[hybrid DFT (HSE06)] orthorhombic As1 Ga4 In1 Sb4 (space group Imm2), (100) slab, 8.7 Å film: VBM depth below vacuum = 5.03 eV
[TM] monoclinic Ag1 Mn1 O2 (space group C2/m), (100) slab, 10.7 Å film (remark: not the ground state): VBM depth below vacuum = 4.68 eV